Simulation summary

According to r2SCAN+rVV10, NaBiSe2 [R-3m] has a bulk modulus K of 41 GPa.